DFT results

r2SCAN+rVV10 run on P21/c Hf0.75Zr0.25O2 with 6.25% of the cations replaced by Ti, stress-free, one quasi-random Hf23Zr7Ti2O64 cell finished: mean q_B(Ti) = 2.35 e, mean q_B(Hf) = 2.72 e, mean q_B(Zr) = 2.68 e, mean q_B(O) = -1.35 e